{"formula": "clean Ru(0001)", "case": "O atom (bonded to C and Si, and to Ru of the surface; one of 2 alike) of intact adsorbed Si(nPr)(OMe)3, coverage = 0.63/nm2", "xc": "PBEsol ΔSCF on r2SCAN+rVV10 geometries", "remark": "not checked against measurements", "core-level O 1s binding-energy shift (relative to O bonded to C and Si in gaseous Si(nPr)(OMe)3, after adding the adsorbate-free surface's work function) [eV]": 0.19}
{"formula": "the aqueous cleavage of the Si-Si bond of SiH2(OH)-SiH3 (a cluster model of silicon) by acid hydrolysis with H3O⁺", "case": "3 further explicit waters, etchant at 1 mol/L, direct path with no adduct", "xc": "DLPNO-CCSD(T)/CBS//B3LYP-D4 plus ωB97M-V/SMD solvation", "remark": "this method missed its lab check; the change with temperature is unreliable; probably too high, as the hydronium must stay beside the bond", "log10 of the Eyring rate per bond in s⁻¹ (80 °C, 1 mol/L of etchant)": -12.9, "log10 of the Eyring rate per bond in s⁻¹ (160 °C, 1 mol/L of etchant)": -10.0}